Calculated properties

O-vacancy defect near the SiO<sub>2</sub>/Si(001) interface, structure 2, 5.2 Å into the amorphous SiO2 from interface 1 by TASK (remark: one site in one model; one charge is only metastable; the same calculation in HSE06 missed its lab check) → (+2/0) charge transition level above the Si VBM -1.01 eV, (+1/0) charge transition level above the Si VBM -2.09 eV
O_i close to the Si(001)–HfO<sub>2</sub> boundary, 0.9 Å into the Si from interface 2, the lower (001) face of Si against HfO2, bonded to 2 Si at charge 0, bonded to 2 Si at charge -2 by HISS (remark: one site in one model; one charge is only metastable; the defect moves or rebonds away from this site; the same calculation in HSE06 missed its lab check) → (0/-2) charge transition level above the Si VBM 1.86 eV